Calculations on the (100) face of Ni1 P3 Si2 (Imm2) (5.2 Å film) with DFT (LDA) (remark: doubtful: it includes the strain energy of another functional's geometry) yield a surface energy per unit area of 1.17 J/m^2. With DFT-HSE06, we obtain for the (110) face of Au3 Sb1 Sn2 (C2/c) (13.1 Å film) (remark: doubtful: it includes the strain energy of another functional's geometry) a surface energy per unit area of 0.67 J/m^2. With DFT-PBEsol, we obtain for the (100) face of Ca1 Ga1 Ge1 Rh2 (P4/nmm) (8.3 Å film) a surface energy per unit area of 1.40 J/m^2. Calculations on the (100) surface of HfTiNb2Ge2 (I4mm) (5.7 Å film) with DFT-PBEsol yield a surface energy per unit area of 2.39 J/m^2. Calculations on the (100) face of Bi1 Rh1 Sr1 (P21/m) (10.9 Å film) with r2SCAN+SOC yield a surface energy per unit area of 0.52 J/m^2. Calculations on the (001) face of Li4 O5 Se1 (C2/c) (11.6 Å film) with SevenNet-l3i5 (machine-learned potential) yield a surface energy per unit area of 0.58 J/m^2. With DFT-HSE06, we obtain for the (100) face of Ge2 O1 Sc4 (I4/mmm) (8.3 Å film) (remark: doubtful: it includes the strain energy of another functional's geometry) a surface energy per unit area of 1.25 J/m^2. With DFT-PBEsol, we obtain for the (110) face of In1 Mg2 Rh3 (P4/mmm) (6.6 Å film) a surface energy per unit area of 1.73 J/m^2. Calculations on the (100) face of Fe1 Pt2 Ti1 (I4/mmm) (5.8 Å film) with PET-OMat-S (machine-learned potential) yield a surface energy per unit area of 2.19 J/m^2. With r2SCAN+rVV10, we obtain for the (101) face of Ge1 Hf1 O4 (I41/a) (8.8 Å film) a surface energy per unit area of 2.06 J/m^2. Calculations on the (10-10) face of Al6 Fe1 Si2 (P-62m) (17.3 Å film) with MACE-MPA-0 (machine-learned potential) yield a surface energy per unit area of 0.90 J/m^2. Calculations on the (11-20) face of Ba1 Cu2 Se2 (P-3m1) (4.2 Å film) with DFT-PBEsol yield a surface energy per unit area of 0.30 J/m^2.